Ba₂CuO₃ (001) surface in Immm, thickness t = 6.5 Å by PBEsol -> E_surf 0.4 J/m²
Pd4GeSi in P-6 by r2SCAN+rVV10 -> D(E) averaged from about 0.4 eV below to about 0.4 eV above EF 0.208 states/eV per atom
Sc3Ga2AlN6 in Cm, S substituting for N (site 4 of 6), 1 in 18 by AM05 (remark: doubtful: the moment doesn't fit the electron count, so bands are partly filled on this k-mesh) -> total magnetization of the cell 0.630 Bohr magnetons, maximum site-projected spin moment 0.103 Bohr magnetons
Hf₂Zr₃N₅ in C2/m by SevenNet-0 (machine-learned potential) -> formation energy -1.7 eV atom⁻¹
CuTaO₃ in R3̄c by PET-OMat-S (machine-learned potential) -> atomic volume 11 Å³ per atom
LaNi₂Si in R3̄m by r2SCAN -> formation energy -0.7 eV atom⁻¹
Ag₃In in P6̄m2, gold substituting for silver (next to 9 Ag and 3 In), 8.33% Au-doped by PBE -> lattice parameter a 3.078 angstrom, c-axis length 9.462 angstrom, average nearest-neighbor distance at the 12-coordinate dopant site 3.014 angstrom, relative change in volume per atom -0.361 %
In in Fm-3m, (311) surface, 10.1 Å film by PET-OMAD-S (machine-learned potential) -> E_surf 0.5 J/m² [experimental value: In (phase not stated): mean surface energy 0.674 J/m² (high temperature, printed temperature unit doubtful)]
TiMoGe₂Si₂ (110) surface in F222, thickness t = 6.3 Å by LDA -> D(E) averaged from about 0.2 eV below to about 0.2 eV above EF 0.672 states/eV per atom
Sb4Se3Te3 in P-1, (110) surface, 14.0 Å film by r2SCAN+rVV10 -> ionization potential (IP) 5.0 eV
W₃MoS₇Te in Cm, two-dimensional crystal, N = 2 layers by r2SCAN+D3(BJ) (remark: doubtful) -> ionization potential (IP) 4.8 eV
t-HfO₂ (100) surface, thickness t = 7.1 Å by PBE+rVV10L (remark: doubtful: it includes the strain energy of another functional's geometry) -> E_surf 1.3 J/m²
In₅AlN₆ in P3m1 by r2SCAN -> computed largest Eg near the Fermi energy 0.410 eV, computed energy separation between the highest filled and lowest empty states 0.410 eV
CuInO2 in P3m1, (11-20) surface, 5.2 Å film by PBE+D3(BJ) (remark: doubtful: the gap is so narrow that the bands may be crossed or inverted) -> computed direct gap Eg,dir 0.109 eV
Pd₂Ni₅ (100) surface in C2/m, thickness t = 4.2 Å by PET-OMat-S (machine-learned potential) -> E_surf 2.0 J/m²
zincblende TlBi (110) surface, thickness t = 4.8 Å by rVV10 -> ionization potential (IP) 4.3 eV